Simulation summary

When IrSiTe (P21/c) is calculated with HSE06+SOC, the thermopower S (undoped, T = 900 K) is 341 μV K⁻¹.
We ran r²SCAN+SOC on Ge3 Si13 (P1) (remark: The undoped crystal's own electrons and holes change the coefficient by 10 μV/K or more up to 10¹⁹ per cm³ at 900 K, and the second set's often at heavier doping and lower temperature too. Those values hang on the gap, and on giving electrons and holes the same relaxation time. r2SCAN usually makes a gap too narrow. HSE06 gives these bands a gap of 1.06 eV) and found that its thermopower S (undoped, T = 600 K) is -48 μV K⁻¹ and its thermopower S (undoped, T = 900 K) is -13 μV K⁻¹.